formula  method  remark  segregation energy from the energetically most favorable site in bulk aluminum (negative if exothermic) [eV]
diffusive transport of copper along the Σ3[1-10](111) symmetric tilt GB in aluminum (fcc)  r2SCAN meta-GGA  this method missed its lab check  0.02